{"formula": "bare Cu(100) slab", "case": "recoil ejection of Cu from the surface, kick along the outward normal to the Cu atom, which has 8 Cu-Cu bonds to the surface and is outermost, 1.01 nm² cell at 0 K", "xc": "r²SCAN molecular dynamics", "remark": "not checked against measurements", "estimated residual outward kinetic energy of Cu after escape, for a recoil energy of 6.66 eV [eV]": 1.84}